DFT results

compound; system; theory; remark; result
hydroxylated α-cristobalite SiO2(101) with 4.9 single silanols per nm²; "reaction O-Si(nPr)(OMe)2* + H2O → O-Si(OH)(OMe)2* + C3H8 (co-reactant's ligand exchange; following O-H* + Si(nPr)(OMe)3 → O-Si(nPr)(OMe)2* + MeOH; the grafted Si is bonded to one O of the surface), in-plane supercell area 1.63 nm²"; ωB97M-V//r2SCAN+rVV10 with a CCSD(T) cluster correction; "r2SCAN+rVV10 missed its lab check on barriers; a higher saddle may lie on the way"; "activation barrier relative to the adsorbed state 2.57 eV; apparent activation energy (TS relative to the separated reactants) 2.01 eV; reverse reaction barrier relative to the adsorbed product state 3.36 eV"
silicon (100) surface in the 2×1 reconstruction with one fluorine atom at each end of every dimer; "etch step (*O)2(*SiF)SiF + HF(g) → (*O)2SiF2 + *SiHF (HF breaking the Si-Si dimer bond; O inserted in two of its back bonds), A_cell = 1.18 nm²"; r2SCAN+rVV10; this method missed its lab check on barriers; "activation barrier relative to the adsorbed reactants 1.59 eV; E(TS) − E(separated reactants) 1.24 eV; reverse barrier height 3.34 eV; effective activation energy E_a,eff (greatest rise from any state to any later state) 1.59 eV"